DFT results

amorphous HfO2 with 6.7 OH per nm², reaction [C6H6N]* + ZrCl4 → Cl* + [C6H6N]ZrCl3 at a full inhibitor layer of aniline (bound by aniline + OH* → C6H6N* + H2O; 4.2 per nm²), 1.19 nm² cell
functional: r²SCAN+rVV10
remark: one patch of a glass that a learned potential made
q_B(reacting Hf, TS) from Bader charge analysis: 2.65 e
q_B(reacting N, TS) from Bader charge analysis: -1.30 e
q_B(reacting Zr, TS) from Bader charge analysis: 2.36 e
q_B(reacting Cl, TS) from Bader charge analysis: -0.69 e